According to ωB97M-V/SMD//B3LYP-D4, the aqueous cleavage of the Si-O bond of Si(OH)2-O in the ring Si(OH)2O(SiH2O) (a cluster model of strained SiO2) by H2F3⁻ (3 further explicit waters, etchant at 1 mol/L, associative path) (remark: this method missed its lab check) has a Gibbs energy barrier at 25 °C (largest rise from the reactants or any minimum reached first) of 23.2 kJ/mol, a log10 of the Eyring rate per bond in s⁻¹ (25 °C, 1 mol/L of etchant) of 8.7 and a log10 of the second-order Eyring rate constant per bond in L mol⁻¹ s⁻¹ (25 °C, dilute limit) of 8.7.